Calculated properties

Formula & Space group & Case & Method & Density of states within about 0.4 eV of the Fermi level [states/eV per atom] \\
\hline
CoPtNi3Al3 & Pm & neutral C interstitial, 24-atom cell & PBEsol & 0.537 \\